## amorphous SiO2 with 4.1 OH per 100 Å² of surface, reaction [C6H4N3]* + HfCp(NMe2)3 → NMe2* + [C6H4N3]Hf(C5H5)(NMe2)2 (HfCp(NMe2)3 = (cyclopentadienyl)tris(dimethylamido)hafnium) at a full inhibitor layer of benzotriazole (bound by benzotriazole + OH* → C6H4N3* + H2O; 2.1 per nm²), less one molecule per cell,, A = 1.45 nm², P = 10 Pa
transition-state theory on rev-vdW-DF2//r2SCAN+rVV10 results
remark: not checked against measurements; an unconfirmed saddle; one patch of a glass that a learned potential made; the reference layer relaxed to a lower form; the slab has a lower form; with estimated vibrations
base-10 logarithm of the per-site net rate in s⁻¹ at 150 °C, assuming no competing reactions: -7.0
base-10 logarithm of the per-site net rate in s⁻¹ at 250 °C, assuming no competing reactions: -6.7
base-10 logarithm of the per-site net rate in s⁻¹ at 350 °C, assuming no competing reactions: -6.4